Computed values

Lu2O2Te (Amm2) | DFT-r2SCAN | static permittivity that screens a point charge 15.6
Mn₃Co₄Al (No. 139), (101) face | DFT-r2SCAN | surface energy 2.65 J/m2
beta′-YMg₇, no spin | DFT-r2SCAN | energy of formation -0.05 eV/atom
Zr₂MnSb₃ (No. 115) | DFT-r2SCAN | shear modulus 42 GPa | Young's modulus 109 GPa
MgMo₃S₄ (No. 1), neutral sulfur monovacancy, S-rich | DFT-r2SCAN | defect formation energy 3.50 eV
CdHfO3 (R-3), ion: Ni2+, site: Cd | NEVPT2 | energy of Ni²⁺'s ³T2 band 0.69 eV | energy of Ni²⁺'s ³T1(F) band 1.20 eV | energy of Ni²⁺'s ³T1(P) band 2.92 eV
CaMn₇O₁₂ (No. 204) | DFT-r2SCAN | energy of formation -2.23 eV/atom
SrCa3CdO5 (Cm) | DFT-r2SCAN | net moment 0.00 μB/atom
alpha-quartz-type gallium arsenate | DFT-r2SCAN | electronic permittivity by r2SCAN 2.91
Ta2WPt (P4/nmm), (001) surface | DFT-r2SCAN (remark: on (001), next to Pt) | barrier to splitting gaseous H2O in r2SCAN 0.26 eV | barrier to splitting adsorbed H2O in r2SCAN 0.76 eV | transition-state energy for splitting H2O in r2SCAN 0.26 eV | energy of H2O's fragments side by side in r2SCAN -0.57 eV
Ca₂ScGaO₅ (No. 62), (101) face | DFT-r2SCAN | surface energy 1.32 J/m2
Ti₆Al₂O (No. 225), hydrogen at an interstitial site | r2SCAN, against HSE06's band edges | formation energy of interstitial H⁺ at the valence-band top -0.42 eV
V₁₂O₁₉ (No. 3) | DFT-r2SCAN | volume 10.8 Å³/atom
Bi₂ZnF₁₂ (No. 148), (0001) face | r2SCAN+rVV10 | ionization energy 10.86 eV
ThMo₆Se₈ (No. 148) | DFT-r2SCAN | energy of formation -0.86 eV/atom
Mg7Cd8Zn16SnTe32 (P-42m) | HSEsol | theoretical band gap 1.05 eV